First-principles data

Crystal  Case  Functional  Remark  Result
shorted capacitor of polar (Pca21) ZrO2 (001) on Ti-ended TiN(111) and under Mo(110)  8 cation planes thick, rock-salt TiN and bcc Mo strained to fit the film, abrupt single-domain model, polarization counted from cubic fluorite, polarized away from the top interface, at the interface that the polarization points away from  r2SCAN+rVV10  not checked against measurements  interplanar distance from the film's interfacial cation layer to the nearest electrode plane 2.75 Å; buckling of the first electrode layer 0.30 Å; Bader charge per unit area of the electrode half nearer the interface 2.81 e/nm²; avg. Bader charge, outermost film O -1.25 e; signed distance from the film's outermost cation plane to its outermost oxygen atom (outward positive) 1.46 Å
(001)-oriented polar orthorhombic Hf0.5Zr0.5O2 (space group Pca2_1) between short-circuited (110)-oriented molybdenum electrodes  8 cation planes thick, ordered alloy, bcc Mo strained to fit the film, single domain, polarization counted from cubic fluorite, with In in place of all the outermost cations and 1/2 O removed for each outermost cation at its top interface, polarized away from the top interface, at the interface that the polarization points away from  r2SCAN+rVV10  not checked against measurements; an interface reacted; the film reconstructed here  interplanar distance from the film's interfacial cation layer to the nearest electrode plane 2.67 Å; buckling of the first electrode layer 0.22 Å; Bader charge per unit area of the electrode half nearer the interface 4.19 e/nm²; avg. Bader charge, outermost film O -1.09 e; signed distance from the film's outermost cation plane to its outermost oxygen atom (outward positive) 1.48 Å
w-Al0.67Sc0.33N(0001) capacitor (Mo(110) electrodes, shorted, V = 0)  8 cation planes thick, ordered alloy with zigzag chains of the rarer cation, bcc Mo strained to fit the film, abrupt single-domain model, with 1/3 N removed and 1/3 O added for each outermost cation at its top interface, polarized away from the top interface, at the interface that the polarization points toward  r2SCAN+rVV10  not checked against measurements  interplanar distance from the film's interfacial cation layer to the nearest electrode plane 2.59 Å; buckling of the first electrode layer 0.37 Å; Bader charge per unit area of the electrode half nearer the interface -3.22 e/nm²; avg. Bader charge, outermost film N -2.21 e; signed distance from the film's outermost cation plane to its outermost nitrogen atom (outward positive) -0.36 Å
Pt(111)/Pca2_1-Hf0.5Zr0.5O2(111)/Pt(111) junction in short circuit  6 cation planes thick, ordered alloy, fcc Pt strained to fit the film, abrupt single-domain model, polarization counted from cubic fluorite, with 1/2 O removed for each outermost cation at its top interface, polarized away from the top interface, at the interface that the polarization points toward  r2SCAN+rVV10  not checked against measurements  interplanar distance from the film's interfacial cation layer to the nearest electrode plane 2.73 Å; buckling of the first electrode layer 0.36 Å; Bader charge per unit area of the electrode half nearer the interface -1.69 e/nm²; avg. Bader charge, outermost film O -1.22 e; signed distance from the film's outermost cation plane to its outermost oxygen atom (outward positive) 0.82 Å
ZrO2(001) thin-film capacitor (monoclinic P21/c phase, Pt(110) electrodes, short-circuited)  8 cation planes thick, clamped to the polar phase's lattice, twofold axis a along the polar phase's long axis, fcc Pt strained to fit the film, abrupt single-domain model, at the narrower of its two interfaces  r2SCAN+rVV10  not checked against measurements; the electrode is strained by up to 5.3%; an electrode reconstructed  interplanar distance from the film's interfacial cation layer to the nearest electrode plane 2.57 Å; buckling of the first electrode layer 0.59 Å; Bader charge per unit area of the electrode half nearer the interface -0.47 e/nm²; avg. Bader charge, outermost film O -1.17 e; signed distance from the film's outermost cation plane to its outermost oxygen atom (outward positive) 1.13 Å
(001)-oriented polar orthorhombic ZrO2 (space group Pca2_1) between short-circuited (110)-oriented tungsten electrodes  8 cation planes thick, bcc W strained to fit the film, abrupt single-domain model, polarization counted from cubic fluorite, with 1/2 O removed and 1/2 F added for each outermost cation at its top interface, polarized toward the top interface, at the interface that the polarization points toward  r2SCAN+rVV10  not checked against measurements  interplanar distance from the film's interfacial cation layer to the nearest electrode plane 2.57 Å; buckling of the first electrode layer 0.33 Å; Bader charge per unit area of the electrode half nearer the interface -0.95 e/nm²; avg. Bader charge, outermost film F -0.81 e; avg. Bader charge, outermost film O -1.28 e; signed distance from the film's outermost cation plane to its outermost fluorine atom (outward positive) 0.45 Å
capacitor stack at 0 V (film: wurtzite ZnO (0001), both electrodes: Re (0001))  8 cation planes thick, hcp Re strained to fit the film, single domain, at the interface that the polarization points away from  r2SCAN+rVV10  not checked against measurements; an interface reacted  interplanar distance from the film's interfacial cation layer to the nearest electrode plane 2.59 Å; buckling of the first electrode layer 0.16 Å; Bader charge per unit area of the electrode half nearer the interface 6.19 e/nm²; avg. Bader charge, outermost film O -1.15 e; signed distance from the film's outermost cation plane to its outermost oxygen atom (outward positive) 1.32 Å